Simulation summary

gaseous SiCl3(OtBu), name: (tert-butoxy)trichlorosilane by binary-encounter-Bethe (BEB) theory on Hartree-Fock orbitals with an ωB97M-V threshold (remark: not checked against measurements) -> rate coefficient for ionization by electron impact (Maxwell–Boltzmann distribution, k_BT_e = 2 eV) 2.3e-16 m³/s, rate coefficient for ionization by electron impact (Maxwell–Boltzmann distribution, k_BT_e = 3 eV) 2.6e-15 m³/s, rate coefficient for ionization by electron impact (Maxwell–Boltzmann distribution, k_BT_e = 5 eV) 2.2e-14 m³/s, rate coefficient for ionization by electron impact (Maxwell–Boltzmann distribution, k_BT_e = 10 eV) 1.4e-13 m³/s